DFT results

r2SCAN-D4/SMD//B3LYP-D4 gives aqueous-phase Si–N bond breaking by H3PO4 in silicon nitride modeled by the Si(NH2)2F-NHSiH3 cluster (6 further explicit waters, etchant at 1 mol/L, associative path) (remark: this method missed its lab check; in ωB97M-V/SMD it lies below a neighboring minimum, so is no barrier from that side) a Gibbs energy of the hydrogen-transfer transition state TS5 referenced to infinitely separated reactants at 25 °C of -74.5 kJ mol⁻¹.
ωB97M-V/SMD//B3LYP-D4 predicts that the aqueous cleavage of the Si-O bond of SiF3-OAl(OH)3⁻ (a cluster model of a silicate of Al) by water (helped by H3PO4) (3 further explicit waters, etchant at 1 mol/L, associative path) (remark: this method missed its lab check; the vibrations don't confirm a saddle; includes the metal's uptake of water; the metal may hold too few waters; forms with a further bridge, which can be much lower, were left out) has a Gibbs free energy of the fifth transition state (Si–O bond cleavage) relative to the separated reactants at 25 °C of 32.4 kJ mol⁻¹.